{"formula": "2D monolayer MoS₂ with substituted S sites at an areal density of 5.7 nm⁻² (2 O per site)", "case": "1.40 nm² surface cell", "xc": "r2SCAN+rVV10", "remark": "a rebuilt layer, which a real surface needn't reach", "mean net atomic charge (Bader) before modification, surface S that gains 4 added O neighbours [e]": -0.66, "q_S from Bader analysis, averaged over surface S with 4 bonded added O, after modification [e]": 3.98}
{"formula": "Si₀.₅Ge₀.₅(100)-(2×1), initially with one H on each dimer atom, in which 0.8 H per nm² have been swapped for Cl", "case": "1.23 nm² surface cell", "xc": "r2SCAN+rVV10", "remark": "one random arrangement of the alloy", "mean net atomic charge (Bader) before modification, surface Si that gains 1 added Cl neighbours [e]": 0.96, "q_Si from Bader analysis, averaged over surface Si with 1 bonded added Cl, after modification [e]": 0.95, "⟨d(Si–Ge)⟩ of the intact back bonds before modification for surface Si bonded to 1 of the added Cl atoms [Å]": 2.407, "final mean length of surviving Si–Ge back bonds at surface Si coordinated by 1 added Cl [Å]": 2.406}
{"formula": "initially clean rutile TiO₂(110) with 5.2 adsorbed HBr molecules per nm²", "case": "1.15 nm² surface cell", "xc": "r2SCAN+rVV10", "remark": "sensitive to the slab's thickness", "mean net atomic charge (Bader) before modification, surface O that gains 1 added H neighbours [e]": -1.04, "q_O from Bader analysis, averaged over surface O with 1 bonded added H, after modification [e]": -1.22, "⟨d(O–Ti)⟩ of the intact back bonds before modification for surface O bonded to 1 of the added H atoms [Å]": 1.817, "final mean length of surviving O–Ti back bonds at surface O coordinated by 1 added H [Å]": 1.999}
{"formula": "initially bare bixbyite Y₂O₃(111) surface at an adsorbed HF coverage of 1.5 nm⁻²", "case": "1.94 nm² surface cell", "xc": "r2SCAN+rVV10", "mean net atomic charge (Bader) before modification, surface Y that gains 1 added F neighbours [e]": 2.19, "q_Y from Bader analysis, averaged over surface Y with 1 bonded added F, after modification [e]": 2.25, "⟨d(Y–O)⟩ of the intact back bonds before modification for surface Y bonded to 1 of the added F atoms [Å]": 2.235, "final mean length of surviving Y–O back bonds at surface Y coordinated by 1 added F [Å]": 2.288}
{"formula": "HF-adsorbed a-Al₂O₃ (14.4 HF/nm², initially bare surface)", "case": "1.11 nm² surface cell", "xc": "r2SCAN+rVV10", "remark": "a rebuilt layer, which a real surface needn't reach; one patch of a glass that a learned potential made; the slab may be too thin", "average Bader atomic charge before the modification, for lifted surface Al bonded to 2 of the added F [e]": 2.58, "mean Bader charge after the modification, lifted surface Al bonded to 2 F of the added atoms [e]": 2.62, "avg. Al–O backbond length, pre-modification (only bonds left intact, raised surface Al with 2 added F attached) [Å]": 1.754, "average post-modification Al–O bond distance over the unbroken backbonds of lifted surface Al coordinated to 2 added F [Å]": 1.842}
{"formula": "β-Si₃N₄(0001) (6.0 NH₂ nm⁻², 6.0 NH nm⁻²) covered with 2.7 nm⁻² of adsorbed HF", "case": "1.50 nm² surface cell", "xc": "r2SCAN+rVV10", "average Bader atomic charge before the modification, for lifted surface N bonded to 2 of the added H [e]": -1.57, "mean Bader charge after the modification, lifted surface N bonded to 2 H of the added atoms [e]": -1.13}
{"formula": "initially pristine α-quartz SiO₂(0001) siloxane surface in which 4.9 oxygen atoms per nm² have each been exchanged for 2 F", "case": "1.44 nm² surface cell", "xc": "r2SCAN+rVV10", "remark": "a rebuilt layer, which a real surface needn't reach", "mean net atomic charge (Bader) before modification, surface Si that gains 2 added F neighbours [e]": 3.34, "q_Si from Bader analysis, averaged over surface Si with 2 bonded added F, after modification [e]": 3.38, "⟨d(Si–O)⟩ of the intact back bonds before modification for surface Si bonded to 2 of the added F atoms [Å]": 1.606, "final mean length of surviving Si–O back bonds at surface Si coordinated by 2 added F [Å]": 1.606}
{"formula": "HBr-dosed m-ZrO₂(1̄11), initially clean, at an uptake of 6.8 HBr nm⁻²", "case": "1.33 nm² surface cell", "xc": "r2SCAN+rVV10", "remark": "a rebuilt layer, which a real surface needn't reach", "mean net atomic charge (Bader) before modification, surface Zr that gains 1 added Br neighbours [e]": 2.65, "q_Zr from Bader analysis, averaged over surface Zr with 1 bonded added Br, after modification [e]": 2.62, "⟨d(Zr–O)⟩ of the intact back bonds before modification for surface Zr bonded to 1 of the added Br atoms [Å]": 2.183, "final mean length of surviving Zr–O back bonds at surface Zr coordinated by 1 added Br [Å]": 2.145}